reaction Ni(CO)4* → Ni(CO)3* + CO* on Ni-terminated δ-Ni2Si(100) (axes b < a < c) precovered with 3.8 CO per nm², simulation cell of 1.05 nm² in the surface plane | harmonic transition-state theory on RPBE//rev-vdW-DF2 (remark: the layer rearranges into a higher form than its reference, and a lower one may exist; it may split as it lands; only an estimate, as no saddle converged; may be too fast, as any rise to the separated fragments isn't counted) | lg(k_fwd/s⁻¹) at 200 °C 11.9 | lg(k_fwd/s⁻¹) at 300 °C 12.0 | lg(k_fwd/s⁻¹) at 400 °C 12.1